Simulation summary

monoclinic Sn₂BiSb₃Te₈ [Pm], isolated sheet, number of layers: 1
functional: DFT-LDA
ionization energy: 5.10 eV

GeSiCSn [P3m1]
functional: r2SCAN meta-GGA
lattice parameter a: 3.728 Å
unit cell dimension c: 12.32 Å

orthorhombic Fe₂CoNiB₂ [Fmm2], (110) surface, 3.6 Å thick layer
functional: DFT (PBEsol)
work function Φ: 4.56 eV

trigonal Li₃Ag₃Cl₅Br [P3m1], neutral Li vacancy (site 1 of 3), vs. pure elements, 36 atoms/cell
functional: PBE+D3
remark: doubtful: it includes the strain energy of another functional's geometry
E_f: 3.92 eV